Calculated properties

Formula & Space group & Method & Volume [Å3/atom] \\
\hline
monoclinic Co$_3$PtRu$_2$Ta$_2$ & C2/m & r2SCAN+SOC & 13.4 \\
MoNiCu & P-6m2 & HSE06 & 12.2 \\